Calculated properties

The band of the symmetric Si-H stretch of SiH3 bonded to Si (one mode per cell) at the reacting site before the step SiH3* → SiH* + H2(g) (at two bonded surface atoms (Si-SiH3 and Si-H)) on otherwise H-saturated Si(110) surface (1.3 nm² cell) was studied in r2SCAN+rVV10, where its harmonic wavenumber equals 2190 cm-1, its anharmonic wavenumber (Morse estimate) equals 2113 cm-1 and its harmonic wavenumber with D in place of H equals 1561 cm-1.
As_Si-C_Si in alpha-quartz silica (P3_221) (charge +1, C1 symmetry, local vibrational mode: the highest of 2) was studied in RPBE at r2SCAN's lattice (remark: its lab check passed, but had no case like this), where its harmonic wavenumber equals 1455 cm-1.
Ca_Hf-Si_Hf in m-hafnium oxide (charge -2, C1 symmetry, local vibrational mode: the 2nd highest of 2) was studied in PBEsol at r2SCAN's lattice (remark: its lab check passed, but had no case like this; the structure may be metastable in r2SCAN), where its harmonic wavenumber equals 843 cm-1.
Within r2SCAN+rVV10, the band of the antisymmetric N-H stretch of weakly hydrogen-bonded NH2 bonded to Si (5 modes per cell) at the reacting site before the step Mo(CO)6 → Mo(CO)5* + CO on β-Si3N4(0001) with 6.0 NH2 and 6.0 NH per nm² (1.5 nm² cell) (remark: such values missed their lab check in r2SCAN+rVV10) is found to have a harmonic wavenumber (intensity-weighted mean) of 3600 cm-1 and a harmonic wavenumber with D in place of H of 2653 cm-1.
C_Si-H_i in 4H-silicon carbide (4H polytype, charge +1, Cs symmetry, local vibrational mode: the 4th highest of 6, in a phonon gap) was studied in DFT (r2SCAN) (remark: its lab check passed, but had no case like this), where its harmonic wavenumber equals 663 cm-1, its harmonic wavenumber (D in place of the defect's H) equals 650 cm-1, its harmonic wavenumber (¹³C in place of ¹²C at the defect's C) equals 661 cm-1 and its harmonic wavenumber (¹³C in place of ¹²C at a C 1.09 Å from the defect's H) equals 650 cm-1.